[r2SCAN+rVV10] Ca1 O6 Sr2 W1 [P2_1/c]: magnetization M = 0.0 μ_B/atom
[r²SCAN] Mg7 Pr24 Ti1 [P4/mmm] (remark: 4f moments left out): magnetization M = 0.0 μ_B/atom